shorted metal-ferroelectric-metal structure of Pca2_1 HfO2(001) with O-terminated RuO2(100) as top and bottom electrodes, 8 cation planes thick, rutile RuO2 strained to fit the film, abrupt single-domain model, polarization counted from cubic fluorite, polarized from bottom to top, with one O moved from the film's outermost layer into the electrode at the top interface, one per 79 Å², neutral cell by r2SCAN+rVV10 (remark: not checked against measurements; an electrode reconstructed) → number of electrons that the defect gives the bottom electrode's own atoms (Bader) 0.04, number of electrons that the defect gives the top electrode's own atoms (Bader) 0.17, Bader charge of the moved O -0.63 e, depth of the moved O past the electrode's first metal plane 1.83 Å